Calculated properties

| Crystal | Space group | System | Functional | Remark | Result |
|---|---|---|---|---|---|
| gas-phase reaction GeF2(OH)2 → GeF2(OH) + OH | - | - | a collision-limit estimate on r2SCAN-D4//PBE0-D3(BJ) | not checked against measurements | upper bound on log10(k∞/s⁻¹) at 200 °C -27.3; upper bound on log10(k∞/s⁻¹) at 300 °C -19.3; upper bound on log10(k∞/s⁻¹) at 400 °C -13.7 |
| hydroxylated monoclinic ZrO2(-111), with 4.5 bridging OH per nm² | - | surface O atom (bonded to H and Zr, and to Hf of the adsorbate; 0.8 Å above the adsorbate-free surface's top heavy atom) beside reacted Hf(NEtMe)4 (turned into C12H33HfN4 (with H from the slab, on O and Zr)), coverage 0.75 per nm² | r2SCAN ΔSCF on r2SCAN+rVV10 geometries | its lab check passed, but had no case like this; other products may be lower | BE(O 1s) relative to E_vac of the surface prior to adsorption (single-line experimental calibration) 536.12 eV; O 1s binding energy shift relative to the substrate peak 1.46 eV; O 1s XPS shift due to initial-state effects, measured from the substrate's own peak 0.50 eV; screening component of the substrate-referenced oxygen 1s binding-energy shift 0.96 eV |
| D019 MoIr3 | - | - | DFT-PBEsol | not checked against measurements | λ 0.369; a-axis transport EPC constant 0.372; transport electron-phonon coupling constant λ_tr along c 0.383; Allen-Dynes logarithmic average phonon frequency 19.3 meV |
| single Re adatom on free-standing monolayer h-BN with an H-terminated six-atom ring vacancy (6 rim atoms, one H each) | - | - | r2SCAN+rVV10 | this method missed its lab check; a lower state that displaces an atom of the sheet isn't counted | most favourable site energy per Re atom relative to bulk Re 7.51 eV; energy of the most strongly bound site measured from the adatom state on the pristine sheet -0.23 eV |
| AuAl | No. 11 | structure optimized with r2SCAN, axes chosen so that c > a > b | PBEsol + Boltzmann transport with a constant relaxation time | the same calculation in r2SCAN missed its lab check on Hall coefficients for a constant mean free path; a component's sign depends on the scattering that is assumed; so anisotropic that a polycrystal's value can lie far from the mean | ordinary ⟨R_H⟩ (295 K, B → 0, orientation average) 0.112 ×10⁻¹⁰ m³/C |
| clean TiN(100) surface | - | MoO2Cl2 adsorbed on a full inhibitor layer of ethanol (bound by EtOH → C2H5O* + ½ H2; 6.7 per nm²), 10 Pa gas pressure, 1.78 nm² cell | transition-state theory on r2SCAN+rVV10 | not checked against measurements; its electronic state is in doubt; the adsorbed precursor is ionized, so this holds only at about one per cell; with estimated vibrations | log10 θ_eq of the intact molecule at 400 °C, neglecting reactions -8.3 |
| Ru substituted for Al at the (211) twin boundary of θ-phase CuAl2 | - | 1 solute atom per 0.74 nm² | DFT-PBEsol | not checked against measurements | solute binding energy at the most stable site relative to a substitutional site in bulk CuAl2, negative if bound -1.03 eV |
| 2H-AlN | - | vacancy-scandium pair (VAl–ScAl), in the lowest-energy configuration along its migration path | DFT-r2SCAN | a rival form or path lies close; not checked against measurements | lowest principal elastic dipole moment at charge -3 and E_F = E_v (positive sign: defect expands the lattice) -15.0 eV; P_2 (principal elastic dipole components ordered P_1 ≤ P_2 ≤ P_3, positive = expansive), q = -3, E_F = E_VBM 32.8 eV; highest elastic dipole principal value for the defect with charge -3, Fermi level at the top of the valence band (expansion positive) 35.2 eV |
| sinoite (Si2N2O) | - | silicon–nitrogen divacancy (VSi–VN), charge +1, spin 1, about C1 symmetry, nucleus: Si with 1 O at 1.61 Å and 3 N at 1.70 to 1.95 Å, 6.61 Å from the atom with the most spin | r2SCAN on HSE06 geometries | the isotropic part lacks core polarization | isotropic hyperfine interaction with the ²⁹Si nucleus -6.94 MHz; anisotropic part b of the silicon-29 hyperfine interaction (where A∥ = a + 2b) -1.24 MHz |
| bare amorphous InGaZnO4 | - | B atom (bonded to 3 F, and to O of the surface) of intact adsorbed BF3, coverage 0.86 per nm² | PBEsol ΔSCF on r2SCAN+rVV10 geometries | its lab check passed, but had no case like this; one small patch, and a learned potential made the glass | BE(B 1s) relative to E_vac of the surface prior to adsorption (single-line experimental calibration) 199.67 eV |
| non-crystalline SiO2 carrying 4.1 OH per nm² of surface | - | C atom (in a molecule with no bond to the surface; bonded to H, 2 C and Mo; one of 12 alike) of intact adsorbed Mo(C6H6)2, coverage 0.69 × 10¹⁴ cm⁻² | r2SCAN on r2SCAN+rVV10 geometries | one small patch, and a learned potential made the glass; the surface is metastable, as it has a lower form | Bader charge on C in the ground state -0.05 e; Bader charge of C with the core hole (hole charge included) -1.27 e; adsorbate Bader electron gain in the core-hole state (overstates charge transfer) 0.06; CLS_max − CLS_min for C 1s over like atoms (initial state) 0.16 eV |
| CF2 adsorbed on fluorinated anatase TiO2(101), with 5.2 terminal F and 5.2 bridging F per nm² | - | coverage 0.86 per nm², intact | RPBE-D3//r2SCAN+rVV10 | not checked against measurements; at best metastable, as a reacted form is lower in r2SCAN+rVV10 | adsorption energy, defined as E(adsorbate/surface) − E(surface) − E(free adsorbate) 0.01 eV |
| MoSi2 | No. 139 | C11b-type, stress-relaxed (110)[1-11] shear, constant hydrostatic P = 4 GPa, stress and strain referenced to the unsheared crystal at P | DFT-PBEsol | not checked against measurements | τ_ideal (true shear stress, first peak) 31.1 GPa; engineering shear strain γ_m corresponding to the stress maximum 24.5 % |
| CH3-passivated Si(111) with one CH3 per outermost Si atom | - | etch step (*Si)3Si(CH3) + HF(g) → (*Si)3SiF + CH4(g) (HF replacing CH3), supercell cross-section 1.15 nm² | transition-state theory on HSE06-D3(BJ)//r2SCAN+rVV10 | r2SCAN+rVV10 missed its lab check on barriers | log10 of the reaction rate per free site in s⁻¹ from the gas phase at 1 Torr and 25 °C -30.5; log10 of the reaction rate per free site in s⁻¹ from the gas phase at 1 Torr and 250 °C -16.1; log10 of the reaction rate per free site in s⁻¹ from the gas phase at 1 Torr and 600 °C -8.3; decadic logarithm of the barrier-crossing rate constant in s⁻¹ from the adsorbed state at 25 °C -23.5 |
| the reaction SiI3N(CH3)2* → N(CH3)2* + SiI3* on Si-terminated TaSi2(10-12) | - | - | optB88-vdW//rev-vdW-DF2 | the same calculation in rev-vdW-DF2 missed its lab check; only an estimate, as no saddle converged; further bonds break past the saddle | activation barrier relative to the adsorbed reactant 0.11 eV; apparent activation barrier, referenced to the gas-phase reactant -0.90 eV |
| Ca2Pt2Cd | No. 71 | r2SCAN-optimized geometry with lattice parameters a < b < c | r2SCAN + SOC + Boltzmann transport with a constant mean free path | the same calculation in r2SCAN missed its lab check | normal Hall coefficient at 295 K (low field along a, negative for n-type conduction) -0.875 ×10⁻¹⁰ m³/C; ordinary R_H at 295 K (H ∥ b, low-field limit, negative if electron-like) -2.51 ×10⁻¹⁰ m³/C; R_H (ordinary, B → 0, B ∥ c, T = 295 K, negative if electron-like) -1.97 ×10⁻¹⁰ m³/C; ordinary ⟨R_H⟩ (295 K, B → 0, orientation average) -1.78 ×10⁻¹⁰ m³/C |
| calcium- and titanium-codoped wurtzite AlN, with 8.33% and 8.33% of cation sites occupied, respectively | - | (0001) thin film under +2% biaxial strain, one quasirandom Al40Ca4Ti4N48 supercell | r2SCAN+rVV10 | - | average Born effective charge of Al perpendicular to the c axis 2.60 e; mean Z*_zz of Al (z ∥ c) 2.76 e; average Born effective charge of Ca perpendicular to the c axis 2.13 e; mean Z*_zz of Ca (z ∥ c) 2.39 e; average Born effective charge of Ti perpendicular to the c axis 3.45 e; mean Z*_zz of Ti (z ∥ c) 3.96 e |
| an adlayer of CHC on Sc/Si-terminated ScSi(010) (axes c < a < b) | - | 1.16 nm² cell | RPBE//rev-vdW-DF2 | not checked against measurements; the surface itself rearranges; at best metastable in rev-vdW-DF2 | ΔE_f per adsorbate at 9.5 nm^-2 vs. CH4(g) and H2(g), mean 4.32 eV |
| non-crystalline HfO2 with 6.7 surface OH groups per square nanometer | - | HfCl4 adsorbed on a full inhibitor layer of ethanol (bound by EtOH + OH* → C2H5O* + H2O; 5.9 per nm²), less one molecule per cell,, simulation cell cross-section 1.19 nm² | r2SCAN+rVV10 | not checked against measurements; it binds more strongly between the inhibitors; one patch of a glass that a learned potential made | E_ads of the molecule (negative = bound) -0.58 eV |
| Ru | No. 194 | adsorbed O* on the (0001) facet, unreconstructed vicinal (01-19), close-packed A step (square microfacet), alternating A/B steps, avg. terrace width 10.5 Å, O site: hcp (mid-terrace), coordination: 3 Ru (terrace), 1 O/8.1 Å of step | DFT-PBEsol | converged only to about 0.04 eV | work function change relative to the clean surface 0.03 eV |
| the gas-phase dissociation AlBr3(thf)⁺ → AlBr2(thf)⁺ + Br | - | thf: tetrahydrofuran | ωB97M-V//ωB97X-D3(BJ) | not checked against measurements | reaction energy for dissociation at 0 K 0.94 eV |
| RuF(OH) → Ru(OH) + F (gas phase) | - | - | r2SCAN-D4//ωB97X-D3(BJ) | not checked against measurements | bond dissociation energy at 0 K 5.30 eV |
| solid Ga(C11H24N3)3 (C11H24N3 has SMILES CCN(CC)C(=NC(C)C)[N-]C(C)C) | - | molecular crystal, C2/c symmetry, primitive-cell Z = 2, hypothetical structure with the In analogue as template | rev-vdW-DF2 | - | ρ 1.139 g/cm3; cell edge length parallel to the unique axis 12.412 angstrom |
| polar orthorhombic (Pca21) Hf0.5Zr0.5O2 with Al on 6.25% of the cation sites and Ta on 6.25% of the cation sites | - | cell and ions relaxed to zero stress, single Hf14Zr14Al2Ta2O64 SQS cell, single-domain state, 1 along the long axis, 3 along P measured from the fluorite phase | r2SCAN+rVV10 | not checked against measurements | piezoelectric tensor element e33 -1.70 C/m²; piezoelectric tensor element e31 -2.40 C/m²; piezoelectric tensor element e32 -1.83 C/m²; piezoelectric tensor element e15 -0.40 C/m²; piezoelectric tensor element e24 0.74 C/m² |